Simulation summary

LDA predicts that a tellurium substitutional on bromine (Te_Br) in ordered Cs0.25K0.75Br (space group Im-3m) (1 in 16) (remark: doubtful: it includes the strain energy of another functional's geometry) has a substitution energy of 3.70 eV.

PET-OMat-S (machine-learned potential) predicts that an aluminum substitutional on silicon (Al_Si) (next to 1 Mo, 5 Si and 4 W) in ordered W0.75Mo0.25Si2 (space group Pmmm) (1 in 16) has a substitution energy of 0.18 eV.

LDA predicts that an iron substitutional on aluminum (Fe_Al) in Ti4Al2CN (space group P-3m1) (1 in 8) (remark: doubtful: it includes the strain energy of another functional's geometry) has a substitution energy of 2.35 eV.

MACE-MPA-0 (machine-learned potential) predicts that a gallium substitutional on carbon (Ga_C) (site 2 of 2) in GeC3O8 (space group C2) (1 in 6) has a substitution energy of -2.81 eV.